HSE06 hybrid DFT run on trigonal Hf₂Ni₄ZnIn (space group P3̄m1, #164), (101̄0) slab, t_film = 3.6 Å (remark: doubtful: it includes the strain energy of another functional's geometry) finished: γ_surf = 2.36 J/m2
GFN1-xTB (tight binding) run on trigonal Mo₃SnS₄Se₄ (space group P3m1, #156) finished: N(E) within ~0.4 eV of EF = 0.185 states/eV per atom
DFT-LDA run on cubic CuGa₄AlO₈ (space group F4̄3m, #216), neutral O vacancy (V_{O}) (next to 1 Al and 3 Ga), relative to the pure elements, supercell of 28 atoms (remark: doubtful: it includes the strain energy of another functional's geometry) finished: formation energy = 6.06 eV
r2SCAN meta-GGA run on monoclinic Sc₃NiZn₂ (space group P2/m, #10) finished: mean atomic volume = 17.4 Å³/atom
HSE06 hybrid DFT run on Pd3Te2 (space group Cmcm), (100) surface, 5.8 Å film finished: calculated VBM–CBM gap = 0.00 eV
r2SCAN+D3(BJ) run on Zr2TiS2Se4 (space group P3m1), neutral Zr-on-Se antisite (site 2 of 4), 36-atom cell, from the pure elements (remark: doubtful: a label or description may not fit the structure that was computed) finished: formation energy = 2.42 eV
r2SCAN meta-GGA run on cubic BaCaZnIn (space group F4̄3m, #216), neutral Ba-on-Ca antisite defect (Ba_{Ca}), 32-atom supercell finished: mean outward relaxation of the nearest neighbours around the defect = 0.123 Å, maximum displacement of a host atom from its unrelaxed position = 0.136 Å
vdW-DF2 run on monoclinic TiNiSnS₃ (space group P2₁/m, #11) finished: mean atomic volume = 21.4 Å³/atom
SOGGA11 run on γ-Nb4N3 (space group I4/mmm), Se substituting for N (site 1 of 2), 1 in 15 finished: N(E) within ~0.4 eV of EF = 0.420 states/eV per atom
r2SCAN meta-GGA run on Ba2WO5 (space group Pnma), Cs substituting for Ba (site 1 of 2), 1 in 8 finished: length of lattice vector a = 7.402 Å, cell parameter along the b axis = 5.786 Å, c = 11.78 Å, ⟨dNN⟩ (dopant site, 10-fold coordination) = 2.985 Å, volumetric strain based on volume per atom = 2.777 %
PET-OMAD-S (machine-learned potential) run on tetragonal K₂Cu₂Si₃C (space group I4mm, #107) finished: mean atomic volume = 32.4 Å³/atom
DFT (PBEsol) run on RhGaSb (space group F-43m), (110) surface, 4.3 Å film finished: workfunction = 4.40 eV
HSE06 hybrid DFT run on rhombohedral Sc₂SbTe (space group R3̄m, #166), Zr-for-Sc substitution (Zr_{Sc}), sublattice concentration 1/14 finished: N(E) within ~0.4 eV of EF = 0.399 states/eV per atom
r2SCAN meta-GGA run on orthorhombic Sn₂GeSiO₈ (space group Imm2, #44), (100) slab, t_film = 9.7 Å finished: γ_surf = 1.09 J/m2
PET-OMAD-S (machine-learned potential) run on orthorhombic TiPSe (space group Immm, #71), (100) slab, t_film = 10.0 Å finished: γ_surf = 1.22 J/m2
GFN1-xTB (tight binding) run on InAlGaP2As (space group C2) finished: polycrystalline shear modulus in the Voigt-Reuss-Hill approximation = 28.71 GPa, Hill-averaged Young's modulus = 75.56 GPa, maximum zone-centre phonon frequency ω_max of the modelled cell = 390.3 cm^-1, energy relative to the composition-weighted average of InAl₂P₂As and InGa₂P₂As in their Imm2 forms = -30.15 meV atom⁻¹, Poisson's ratio (Hill) = 0.316, calculated Vickers hardness (empirical relation) = 4.335 GPa
DFT (PBEsol) run on YZn2Ga, (10-10) film, about 7 Å thick (on the ordered crystal's own axes), with Gd for the outermost Y finished: nearest-neighbor distance averaged over all atoms = 2.684 Å, vertical height h between the lowest and highest atoms = 6.123 Å, separation between a replacement atom and the closest atom in the rest of the thin film = 2.850 Å
DFT (PBEsol) run on SrCa3Au2Zn6 (space group Pm) (remark: doubtful: the cells may differ in a second way, such as a distortion that only some of them made, so their differences needn't come from the stated change) finished: energy relative to the composition-weighted average of Ca₂AuZn₃ and Sr₂AuZn₃ in their Cm forms = 3.676 meV atom⁻¹
HSE06 hybrid DFT run on Cd8SSeTe6 (space group R3m), neutral S-on-Te antisite (site 4 of 6), 48-atom cell, from the pure elements finished: formation energy = -0.25 eV
SCAN+rVV10 run on VCr3Pt12 (space group Im-3m) finished: N(E) within ~0.4 eV of EF = 0.894 states/eV per atom, near-EF spin polarization = 48.62 %, maximum local spin moment = 3.186 Bohr magnetons
PET-MAD-S 1.6 (machine-learned potential) run on tetragonal Nb₂PdSi₂ (space group P4/mbm, #127) finished: mean atomic volume = 15.2 Å³/atom
HSE06 hybrid DFT run on tetragonal TaSiTe (space group P4/nmm, #129), Br-for-Te substitution (Br_{Te}), sublattice concentration 1/8 (remark: doubtful: it includes the strain energy of another functional's geometry) finished: ΔE_sub = 0.54 eV
HSE06 hybrid DFT run on rhombohedral Cs₃KHf₄Te₈ (space group R3m, #160) finished: formation energy per atom = -0.99 eV/atom
DFT-LDA run on spinel nickel germanate, Sn-for-Ni substitution (Sn_{Ni}), 25% Sn doping (remark: doubtful: the moment doesn't fit the electron count, so bands are partly filled on this k-mesh) finished: calculated gap between the highest occupied and lowest unoccupied levels = 0.000 eV